Simulation summary

The reaction Mo(NMe2)3* + H2 → MoH(NMe2)2* + HNMe2 on amorphous HfO2 with 6.7 OH per nm², carrying the product of O-H* + Mo(NMe2)4 → O-Mo(NMe2)3* + HNMe2 (1.19 nm² cell) was studied in r²SCAN+rVV10 (remark: one patch of a glass that a learned potential made; the precursor's own reaction is doubtful), where its Bader charge of the reacting Mo atom at the transition state equals 2.05 e and its Bader charge of the reacting N atom at the transition state equals -1.15 e.
Within r²SCAN+rVV10, the reaction Hf(NMe2)4 → Hf(NMe2)3* + NMe2* (Hf(NMe2)4 = tetrakis(dimethylamido)hafnium) on bare β-Mo2N(001) (1.44 nm² supercell) (remark: its electronic state is in doubt; r2SCAN+rVV10's magnetism here may be an artefact; the saddle may be that of another motion; the slab has a lower form) is found to have a Bader charge of the reacting Mo atom at the transition state of 1.00 e, a Bader charge of the reacting Hf atom at the transition state of 1.98 e and a Bader charge of the reacting N atom at the transition state of -1.17 e.
The reaction Hf(MeCp)2Me2 → HfC12H13* + H* + CH3* + CH3* (in which further bonds part too; Hf(MeCp)2Me2 = dimethylbis(methylcyclopentadienyl)hafnium) on bare Mo(110) (1.12 nm² cell) was studied in r²SCAN+rVV10 (remark: crowded by its periodic images; other bonds change too), where its Bader charge of the reacting Mo atom at the transition state equals 0.25 e, its Bader charge of the reacting C atom at the transition state equals -0.42 e and its Bader charge of the reacting H atom at the transition state equals -0.16 e.
Within r²SCAN+rVV10, the reaction Mo(NMe2)3* + H2 → MoH(NMe2)2* + HNMe2 on non-crystalline TiO$_{2}$ with 4.1 OH groups per square nanometre and Mo(NMe2)3 grafted onto O by amine elimination between Mo(NMe2)4 and a surface O-H group (1.46 nm² supercell) (remark: one patch of a glass that a learned potential made; the precursor's own reaction is doubtful) is found to have a Bader charge of the reacting Mo atom at the transition state of 2.00 e and a Bader charge of the reacting N atom at the transition state of -1.14 e.
The reaction MoCl5 → MoCl4* + Cl* at a full inhibitor layer of butanal (bound by butanal → C4H7O* + ½ H2; 4.0 per nm²), less one molecule per cell, on bare W(110) slab (1.48 nm² supercell) was studied in r²SCAN+rVV10 (remark: other bonds change too; the inhibitors move aside, over an unknown barrier), where its Bader charge of the reacting Mo atom at the transition state equals 1.10 e and its Bader charge of the reacting Cl atom at the transition state equals -0.61 e.